Q: What does DFT (r2SCAN) give for Mo dopant on the Si sublattice at the C core of the 90° Shockley partial on the basal plane in SiC in P63mc, No. 186 (4H polytype, Burgers vector 1/3⟨1-100⟩, line along ⟨11-20⟩, glide plane (0001), core structure: glide set, with the double-period reconstruction, one defect per 12.3 Å of line) (remark: this method missed its lab check in Si; an electronic state is unsure)?
A: The defect–dislocation interaction energy at defect charge q = 0, with attraction counted as positive is 1.73 eV and the defect–dislocation interaction energy at defect charge q = +1, with attraction counted as positive is 1.25 eV.